Q: What does r2SCAN give for Ni6GeSb [P-6m2]?
A: The volume per atom is 11.8 Å^3/atom.

Task: estimate the r²SCAN+U result for rhombohedral FeAlO$_{3}$ (iron aluminum oxide) [R$\bar{3}$, No. 148].
Answer: G-modulus 118 GPa and Young modulus 303 GPa